Formula	Symmetry	Functional	Remark	Formation energy [eV per atom]
triclinic HgCdZnO3	#1	PBEsol+D3(BJ)	doubtful: it includes the strain energy of another functional's geometry	-0.89
hexagonal AlAg2Y	#194	WC	doubtful: it includes the strain energy of another functional's geometry	-0.38